Calculated properties

## LuNa3Br6 (R3, no. 146)
r2SCAN results
volume per atom: 30 Å3/atom

## Co4NbSc (F-43m, no. 216), +2% biaxial strain in the (110) plane
HSE06 results
volume per atom: 13 Å3/atom

## Zr2Cu4ZnAl (P-3m1), on the lattice of Zr2Ni4ZnAl
PBEsol results
average DOS within approximately ±0.2 eV of the Fermi level: 0.470 states/eV per atom

## AlSeF (C2/m, no. 12)
r2SCAN+D3(BJ) results
formation energy per atom: -2.1 eV atom⁻¹